Simulation summary

| crystal | case | method | result |
|---|---|---|---|
| gaseous Cu(nacnac)(OH2) | nacnac: N,N'-dimethyl-2,4-pentanediiminato | PBE0-D3(BJ) | shortest Cu-N distance (centre to ligand) 1.890 Å; longest Cu-N distance (centre to ligand) 1.898 Å; Cu-O distance (centre to ligand) 2.133 Å; intrinsic atomic orbital charge on the central Cu 0.65 e; Bader charge on the central Cu 0.60 e |
| gaseous Cu(nacnac)(NH3) | nacnac: N,N'-dimethyl-2,4-pentanediiminato | PBE0-D3(BJ) | shortest Cu-N distance (centre to ligand) 1.923 Å; longest Cu-N distance (centre to ligand) 2.006 Å; intrinsic atomic orbital charge on the central Cu 0.63 e; Bader charge on the central Cu 0.57 e |
| gaseous Cu(nacnac)(NMe3) | nacnac: N,N'-dimethyl-2,4-pentanediiminato | PBE0-D3(BJ) | shortest Cu-N distance (centre to ligand) 1.914 Å; longest Cu-N distance (centre to ligand) 2.047 Å; intrinsic atomic orbital charge on the central Cu 0.64 e; Bader charge on the central Cu 0.58 e |
| gaseous Cu(nacnac)(PEt3) | nacnac: N,N'-dimethyl-2,4-pentanediiminato | PBE0-D3(BJ) | shortest Cu-N distance (centre to ligand) 1.934 Å; longest Cu-N distance (centre to ligand) 1.940 Å; Cu-P distance (centre to ligand) 2.140 Å; intrinsic atomic orbital charge on the central Cu 0.62 e; Bader charge on the central Cu 0.47 e |